1. free-standing HfO₂ slab (parent phase: polar orthorhombic Pca21, orientation: (011), cation layers: 8), c as the polar axis, uptake of 1 NH₃ per surface in a 37 Å² cell: PBEsol on r2SCAN+rVV10 geometries (remark: not checked against measurements) ΔE_bulk of the parent phase relative to the m-phase (P21/c) 60.0 meV per cation
2. unsupported 8-cation-layer ZrO₂ (112) slab cleaved from the tetragonal P42/nmc phase, indexed to lattice parameters 3.6, 3.6 and 5.2 Å, clean slab with relaxed in-plane lattice vectors, areas of the bulk-truncated slab: PBEsol on r2SCAN+rVV10 geometries (remark: not checked against measurements) ΔE_bulk of the parent phase relative to the m-phase (P21/c) 78.7 meV per cation